Compound & System & Functional & In-Cl bond distance (bond that forms during the reaction) [Å] & Mayer bond order of the In–Cl bond formed in the reaction \\
\hline
precursor complex in the gas-phase ligand metathesis of MoO₂Cl₂ with In(CH₃)₃ giving MoO₂(CH₃)Cl and In(CH₃)₂Cl & multiplicity = 1 & ωB97X-D3(BJ) & 4.85 & 0.00 \\